| Formula | Symmetry | System | Functional | Remark | Result | experiment |
|---|---|---|---|---|---|---|
| tetragonal Hg$_{4}$SSe$_{2}$Te | #121 | - | sX-LDA | - | computed gap between filled and empty levels 0.000 eV | - |
| hexagonal BaGaZn(11$\bar{2}$0) surface | #194 | 10.9 Å thick layer | r2SCAN | - | work function 2.82 eV | - |
| Co$_{2}$Ga$_{2}$Sr | - | (100)-oriented film, ~10 Å thick, outermost Ga replaced by Sn | PBEsol | - | work function 3.59 eV | - |
| triclinic As$_{3}$Ga$_{8}$Sb$_{5}$ | #1 | neutral Ga vacancy (site 6 of 8), 32 atoms per supercell | r2SCAN | - | density of states within about 0.4 eV of the Fermi level 0.216 states/eV per atom | - |
| triclinic Cd$_{3}$S$_{5}$SeZn$_{3}$ | #1 | - | PBE0 | - | computed widest gap near the Fermi level 2.808 eV; computed gap between filled and empty levels 2.808 eV | - |
| monoclinic sodium nickel oxide(110) surface | #14 | 11.7 Å thick layer | HSEsol | - | largest spin moment on one atom 1.574 μB | - |
| monoclinic As$_{2}$BaSb | #12 | neutral H interstitial, supercell size: 32 atoms, reference: pure elements | PBEsol+D3(BJ) | doubtful: it includes the strain energy of another functional's geometry | formation energy 0.56 eV | - |
| D03 triiron aluminide | - | - | PBEsol | - | density of states within about 0.4 eV of the Fermi level 1.049 states/eV per atom; spin polarisation near the Fermi level -18.11 %; largest spin moment on one atom 2.346 μB | ordered moment 2.14 μB (D03, for Fe, the other Fe site, not Fe1) |
| orthorhombic AsCaMgSbSr(100) surface | #36 | 4.5 Å thick layer | HLE16 | - | electron affinity 2.85 eV | - |
| hexagonal Ca$_{5}$Mg | #189 | neutral Mg vacancy, calcium-rich, 36 atoms/cell | PBEsol | - | formation energy 1.24 eV | - |
| tetragonal Ag$_{2}$CaS$_{4}$Sn | #121 | - | optB88-vdW | - | mean electron effective mass 0.21 electron masses | - |
| monoclinic CaPbSe$_{4}$Sr$_{2}$ | #10 | - | vdW-DF-cx | - | computed widest gap near the Fermi level 2.193 eV; computed gap between filled and empty levels 2.193 eV | - |
| Nb6VPd | I4/mmm | (100) surface, 4.6 Å film | HSE06 | doubtful | density of states within about 0.2 eV of the Fermi level 0.946 states/eV per atom | - |
| GaAl4N5 | Immm | - | PET-OMAD-S (machine-learned potential) | - | volume 8.5 Å³ per atom | - |
| Co2PtNiCu4 | P3m1 | - | EAM (force field) | - | lowest optical phonon at the zone centre (negative if imaginary) 34.72 cm⁻¹ | - |
| monoclinic Se$_{8}$Ti$_{5}$ | #12 | - | GFN1-xTB (tight binding) | doubtful: it relaxed to a cell whose proportions differ from the given one's by over 8% | density of states within about 0.4 eV of the Fermi level 2.518 states/eV per atom | - |
| tetragonal FePt$_{9}$Zr$_{2}$ | #123 | neutral Fe-on-Pt antisite defect (site 1 of 4), 24 atoms per supercell | PBEsol | not the ground state | mean outward shift of the defect site's first shell of neighbours -0.027 Å; largest shift of a host atom 0.049 Å | - |
| monoclinic S$_{10}$SnW$_{4}$ | #8 | two-dimensional (2D) nanosheet, 2-layer-thick film | r2SCAN+D3(BJ) | doubtful | ionization potential 5.64 eV | - |
| hexagonal Fr$_{2}$RbSb(0001) surface | #194 | 6.0 Å thick layer | mBEEF | - | electron affinity 1.69 eV | - |
| tetragonal Al$_{2}$CoHf | #123 | Zr-on-Hf substitution, 1 of 8 replaced | HSE12s | - | density of states within about 0.4 eV of the Fermi level 0.348 states/eV per atom; largest spin moment on one atom 1.892 μB | - |
| CsKMg2Sb2 | P4mm | - | HSE06 | - | volume 35.1 Å³ per atom | - |
| tetragonal AlCuPdZn | #99 | neutral Zn vacancy, supercell size: 32 atoms, reference: pure elements | PET-OMAD-S (machine-learned potential) | - | formation energy 1.31 eV | - |
| rhombohedral CdIn$_{4}$P$_{4}$Se | #160 | - | PET-OMat-S (machine-learned potential) | without LO-TO splitting | highest zone-center phonon frequency 312 cm⁻¹ | - |
| hexagonal Ag$_{4}$SrZn | #187 | - | optB86b-vdW | - | density of states within about 0.4 eV of the Fermi level 0.385 states/eV per atom | - |
| In5AlP2As4 | P3m1 | Sb substituting for P (next to 3 Al and 1 In), 1 in 8 | HSE06 | - | computed widest gap near the Fermi level 0.830 eV; computed gap between filled and empty levels 0.830 eV | - |
| orthorhombic nickel carbodiimide | #63 | neutral C-on-Ni antisite defect, 32 atoms per supercell | B3LYP | - | largest spin moment on one atom 1.593 μB | - |
| Hg2NbF6 | P-31m | - | PBEsol | without LO-TO splitting | highest zone-center phonon frequency 657 cm⁻¹ | - |
| orthorhombic Ca$_{2}$PdPt$_{3}$Si$_{4}$ | #21 | neutral Pd-on-Ca antisite defect, supercell size: 30 atoms, reference: pure elements | PBEsol | doubtful | formation energy 2.68 eV | - |
| Ru3CoAl4 | Fmmm | - | BEEF-vdW | - | density of states within about 0.4 eV of the Fermi level 0.733 states/eV per atom | - |
| orthorhombic Mo$_{3}$NbTa$_{4}$ | #47 | - | BEEF-vdW | - | density of states within about 0.4 eV of the Fermi level 0.961 states/eV per atom | - |
| Sr2ZnPBi | Cmc21 | (100) surface, 8.8 Å film | r2SCAN | - | mean distance to the nearest neighbour 2.678 Å; distance between the film's outermost nuclei 6.877 Å; shortest distance between two atoms 2.301 Å | - |
| CaMgLaAg | P4mm | (110) surface, 8.0 Å film | mBEEF | - | density of states within about 0.2 eV of the Fermi level 0.858 states/eV per atom | - |